Simulation summary

Crystal & Space group & Case & Theory & Remark & Result \\
\hline
cubic InGa$_{7}$As$_{8}$ & F$\bar{4}$3m, cubic & Na interstitial (Na$_{i}$) & a hydrogen-like model (on r²SCAN's band mass) & a hydrogen-like estimate & donor ionisation energy (E$_{C}$ − E$_{D}$) 0.00 eV; distance of the deepest charge transition level from the closer band edge 0.00 eV \\
rhombohedral Ba$_{3}$Cr$_{2}$S$_{6}$ & R$\bar{3}$c, rhombohedral & - & DFT (r2SCAN) & - & B$_{0}$ 58 GPa \\
Mg3Nb4O12F2 & R-3m & - & DFT (r2SCAN) & - & heat of formation -2.89 eV per atom \\
orthorhombic NaMnO$_{2}$ & Pmmn, orthorhombic & - & r²SCAN+U & - & modulus of rigidity (G) 71 GPa; elastic modulus 173 GPa \\
orthorhombic Fe$_{2}$Co$_{5}$Be & Pbam, orthorhombic & - & DFT (r2SCAN) & - & mean atomic volume 10.7 Å^3/atom \\
tetragonal ZrMoO$_{4}$ & I4$_{1}$/amd, tetragonal & - & HSEsol & - & mean atomic volume 10.1 Å^3/atom \\
rhombohedral Zn$_{4}$SeS$_{3}$ & R3m, rhombohedral & Ni interstitial (Ni$_{i}$) & r²SCAN, against HSE06's band edges & - & donor ionisation energy (E$_{C}$ − E$_{D}$) 1.41 eV; distance of the deepest charge transition level from the closer band edge 1.31 eV \\
cubic Zr$_{16}$BC$_{15}$ & Im$\bar{3}$m, cubic & spin polarization neglected & DFT (r2SCAN) & - & heat of formation -0.96 eV per atom \\